DFT results

Compound & System & Method & Remark & Binding energy to the surface (negative if bound) [eV] \\
\hline
SiMe3(OH) adsorbed on α-cristobalite SiO2(101) with 2.4 OSiMe3 and 2.4 OH per nm² & coverage 0.61 per nm², intact & rev-vdW-DF2//r²SCAN+rVV10 & not checked against measurements; distant slab atoms move, so it may depend on the cell's size; one of several forms of this termination & -0.57 \\